Simulation summary

Crystal & Theory & Result \\
\hline
Ga$_{0.75}$In$_{0.25}$N/Ga$_{0.3125}$Al$_{0.6875}$N grown on GaN(0001) & HSE06+SOC & conduction band lineup (Ga0.3125Al0.6875N measured from Ga0.75In0.25N) 1.481 eV; theoretical bandgap of Ga0.75In0.25N 2.295 eV; theoretical bandgap of Ga0.3125Al0.6875N 4.447 eV \\
AlAs/In$_{0.25}$Al$_{0.125}$Ga$_{0.625}$P grown on AlAs$_{0.8125}$P$_{0.1875}$(001) & HSE06+SOC & conduction band lineup (In$_{0.25}$Al$_{0.125}$Ga$_{0.625}$P measured from AlAs) 0.134 eV; valence band lineup (AlAs measured from In$_{0.25}$Al$_{0.125}$Ga$_{0.625}$P) -0.055 eV; theoretical bandgap of AlAs 1.936 eV; theoretical bandgap of In$_{0.25}$Al$_{0.125}$Ga$_{0.625}$P 2.015 eV \\